| crystal | symmetry | method | result |
|---|---|---|---|
| Sn-containing Si(001) at +3.5% strain in equilibrium with a reservoir of Cl at Δμ = −0.45 eV | - | Our DFT code (LDA) | surface energy γ 0.781 J/m^2; average surface stress 0.340 N/m; distance to the nearest phase boundary 0.41 eV; energy of the segregated relative to the unsegregated state -0.109 eV |
| Ga-containing Ge(001) at +4% strain in equilibrium with a reservoir of Br at Δμ = −0.04 eV | - | r²SCAN | surface energy γ 0.258 J/m^2; chemical potential Δμ at clearing -0.881 eV; distance to the nearest phase boundary 0.80 eV; energy of the segregated relative to the unsegregated state 0.103 eV |
| Ge in Si(001) at +1.6% strain under Sb at Δμ = −0.05 eV | - | VASP (PBE) | surface energy γ 0.328 J/m^2; chemical potential Δμ at clearing -0.957 eV; average surface stress -0.0492 N/m; distance to the nearest phase boundary 0.85 eV |
| LaNiGaGe2 | I4mm | r2SCAN, for its lowest face | surface energy 0.96 J/m^2; work function 3.90 eV |